Computed values

| Formula | System | Functional | Remark | M_tot (spin) for charge state -1 [μ_B] | Distance from the O atom to its nearest bonded neighbor, Si, in the -1 charge state [angstrom] | IAO charge of the O atom, charge state -1 [e] |
|---|---|---|---|---|---|---|
| an O dangling bond (backed by one Si) near the interface of SiO2 on Si(001) (model 4) | 7.4 Å into the amorphous SiO2 from interface 1 | HSE06 | one site in one model | 0.00 | 1.526 | -1.04 |